Calculated properties

Ti3Rh [Cmcm] by PET-OMAD-S (machine-learned potential) -> bulk modulus 140 GPa
PbB2GeO6 [R-3] by MACE-MPA-0 (machine-learned potential) -> energy of formation -2.1 eV per atom